| compound | space group | functional | shortest distance from Nb to its first shell of neighbours [Å] | longest distance from Nb to its first shell of neighbours [Å] |
|---|---|---|---|---|
| foordite SnNb2O6 | - | r2SCAN meta-GGA | 1.838 | 2.198 |
| Ti2NbTe4 | C2/m | DFT (PBEsol) | 2.757 | 3.166 |
| ZrW2NbC4 | C2/m | r2SCAN meta-GGA | 2.217 | 2.298 |
| TiNb2TaC4 | P2/m | r2SCAN meta-GGA | 2.230 | 2.245 |
| NbMoRu2Co2 | Cm | r2SCAN meta-GGA | 2.546 | 2.962 |
| Nb2TaSiGe5 | C2 | r2SCAN meta-GGA | 2.640 | 2.894 |
| GaNbO4 | C2/m | r2SCAN meta-GGA | 1.796 | 2.318 |
| Ti6NbAl5 | P2/m | r2SCAN meta-GGA | 2.790 | 2.969 |